First-principles data

[r2SCAN meta-GGA] LaGa2 on a ZnSe(001) substrate: interfacial energy per unit area (γ_int) = -0.83 J m⁻²
[r2SCAN+rVV10] K(110)/Ni2B(112) interface: work of separation = 1.42 J m⁻², adhesion energy W_ad (capped at twice the metal's surface energy) = 0.26 J m⁻², Young contact angle θ_Y = 0 degrees, film–substrate separation = 2.00 Å
[r2SCAN+rVV10] film of Tm(0001) (P63/mmc) on PdSe2(001) (Pbca): shortest interatomic distance across the interface = 2.64 Å, interfacial dipole = -1.01 eV
[r2SCAN+rVV10] film of ScGe(010) (Cmcm) on Ge(110) (Fd-3m) (remark: this method failed a lab check: work of separation): work of separation = 1.81 J m⁻²
[r2SCAN meta-GGA] LaRh2 on AlGaN2(000-1): interfacial energy per unit area (γ_int) = 1.33 J m⁻²
[r2SCAN+rVV10] film of GeS(100) (Pnma) on SiSe2(100) (Ibam): work of separation = 0.17 J m⁻², shortest interatomic distance across the interface = 3.36 Å, interfacial dipole = 0.11 eV
[r2SCAN+rVV10 with HSE06 band edges] YSb(100) (Fm-3m) deposited on WSe2(0001) (P63/mmc) (remark: this method failed a lab check: a barrier's change between two metals on one substrate): Schottky barrier to the conduction band = 0.30 eV, Schottky barrier to the valence band = 1.11 eV
[r2SCAN with HSE06 band edges] ZrGe on InAlP2(001) (remark: this method failed its lab check): Schottky barrier to the conduction band = 1.09 eV, Schottky barrier to the valence band = 1.14 eV
[r2SCAN meta-GGA] Pt-for-Ni substitution at the NiGe/Ge interface, NiGe(010) ∥ Ge(001), incorporated dose: 1.55x10^14 at/cm2 (remark: the Fermi level reaches a band edge; an idealized interface; this method failed its lab check): electron barrier height = 0.32 eV, hole Schottky barrier height = 0.04 eV
[r2SCAN+rVV10] film of MnF2(100) (P42/mnm) on SrTiO3(110) (Pm-3m): work of separation = 1.59 J m⁻², shortest interatomic distance across the interface = 1.92 Å, interfacial dipole = 0.37 eV
[r2SCAN meta-GGA] amorphous SiO2/largely crystalline HfO2 with an oxide layer of 75% La and 25% B (remark: a learned potential made the glass): threshold-voltage change (ΔV_TH) = -0.609 V, Δt (thickness added to the stack) = 2.711 Å, (E − E_crystalline oxide) per cation = -0.478 eV
[r2SCAN meta-GGA] YPd3 on In2AsP(001): interfacial energy per unit area (γ_int) = 0.32 J m⁻²